Computed values

O monomer on bare TiC(100)
functional: transition-state theory on r²SCAN+rVV10
remark: this method missed its lab check on barriers
site-to-site jump frequency per path along the easiest direction at 25 °C: 4.4e-12 s⁻¹
site-to-site jump frequency per path along the easiest direction at 100 °C: 3.4e-07 s⁻¹
site-to-site jump frequency per path along the easiest direction at 250 °C: 0.13 s⁻¹
site-to-site jump frequency per path along the easiest direction at 400 °C: 160 s⁻¹

single Mn adatom on a clean WC(0001) slab terminated by W
functional: transition-state theory on r²SCAN+rVV10
remark: this method missed its lab check on barriers; functionals disagree on its spin
site-to-site jump frequency per path along the easiest direction at 25 °C: 1.8e+10 s⁻¹
site-to-site jump frequency per path along the easiest direction at 100 °C: 4.3e+10 s⁻¹